Computed values

* Rh15IrAs8 [P-42m]: r²SCAN V/N 15 Å³ per atom